Computed values

Formula & Symmetry & Case & Functional & Formation energy of H⁺ with the Fermi level at the H donor level [eV] \\
\hline
orthorhombic CaTa2O6 (calcium metatantalate) & Pnma, No. 62 & H at an interstitial site (H(i)) & derived from HSE06, and from the study of a defect (r²SCAN, against HSE06's band edges) & 1.64 \\
ScGa3O6 & Cm & interstitial H & derived from HSE06, and from the study of a defect (r²SCAN, against HSE06's band edges) & 1.99 \\
β-trilithium phosphate & - & H at an interstitial site (H(i)) & derived from HSE06, and from the study of a defect (r²SCAN, against HSE06's band edges) & 3.28 \\
orthorhombic Li2Ga2TiGeO8 & P222_1, No. 17 & H at an interstitial site (H(i)) & derived from HSE06, and from the study of a defect (r²SCAN, against HSE06's band edges, with one trapped carrier's self-interaction removed), and from the study of a defect (r²SCAN, against HSE06's band edges) & 1.63 \\
orthorhombic KGa3O5 & Pna2_1, No. 33 & H at an interstitial site (H(i)) & derived from HSE06, and from the study of a defect (r²SCAN, against HSE06's band edges) & 1.36 \\
rhombohedral InAlO3 & R3c, No. 161 & H at an interstitial site (H(i)) & derived from HSE06, and from a hydrogen-like model (on r²SCAN's band mass), and from the study of a defect (r²SCAN, against HSE06's band edges) & 2.72 \\
Cd3(BO3)2 & Pnnm & interstitial H & derived from HSE06, and from the study of a defect (r²SCAN, against HSE06's band edges) & 1.81 \\
orthorhombic Y3TaO7 & C222_1, No. 20 & H at an interstitial site (H(i)) & derived from HSE06, and from the study of a defect (r²SCAN, against HSE06's band edges) & 1.45 \\
perovskite strontium tin oxide & Pnma, No. 62 & H at an interstitial site (H(i)) & derived from HSE06, and from a hydrogen-like model (on r²SCAN's band mass), and from the study of a defect (r²SCAN, against HSE06's band edges) & 1.98 \\
orthorhombic Cd3BeO4 & Pmn2_1, No. 31 & H at an interstitial site (H(i)) & derived from HSE06, and from a hydrogen-like model (on r²SCAN's band mass), and from the study of a defect (r²SCAN, against HSE06's band edges) & 0.47 \\
monoclinic CaNb2O6 (calcium metaniobate) & P2_1/c, No. 14 & H at an interstitial site (H(i)) & derived from HSE06, and from the study of a defect (r²SCAN, against HSE06's band edges, with one trapped carrier's self-interaction removed), and from the study of a defect (r²SCAN, against HSE06's band edges) & 1.57 \\
orthorhombic Y3AlO6 & Cmc2_1, No. 36 & H at an interstitial site (H(i)) & derived from HSE06, and from the study of a defect (r²SCAN, against HSE06's band edges) & 1.85 \\
tetragonal MgGa2O4 (magnesium gallium oxide) & P4_122, No. 91 & H at an interstitial site (H(i)) & derived from HSE06, and from the study of a defect (r²SCAN, against HSE06's band edges) & 2.66 \\
orthorhombic RbGa3O5 & Pna2_1, No. 33 & H at an interstitial site (H(i)) & derived from HSE06, and from the study of a defect (r²SCAN, against HSE06's band edges) & 1.38 \\
monoclinic BaSi3O7 & P2_1, No. 4 & H at an interstitial site (H(i)) & derived from HSE06, and from the study of a defect (r²SCAN, against HSE06's band edges) & 1.87 \\
ilmenite-type magnesium metagermanate & - & H at an interstitial site (H(i)) & derived from HSE06, and from the study of a defect (r²SCAN, against HSE06's band edges, with one trapped carrier's self-interaction removed), and from the study of a defect (r²SCAN, against HSE06's band edges) & 3.00 \\
orthorhombic Ac3AlO6 & Cmc2_1, No. 36 & H at an interstitial site (H(i)) & derived from HSE06, and from the study of a defect (r²SCAN, against HSE06's band edges) & 1.47 \\
monoclinic Al2Ge2O7 & C2/c, No. 15 & H at an interstitial site (H(i)) & derived from HSE06, and from the study of a defect (r²SCAN, against HSE06's band edges) & 2.13 \\
SrTi3O7 & Cm & interstitial H & derived from HSE06, and from the study of a defect (r²SCAN, against HSE06's band edges, with one trapped carrier's self-interaction removed), and from the study of a defect (r²SCAN, against HSE06's band edges) & 0.97 \\
orthorhombic Sc3O4F & Cmc2_1, No. 36 & H at an interstitial site (H(i)) & derived from HSE06, and from the study of a defect (r²SCAN, against HSE06's band edges) & 1.64 \\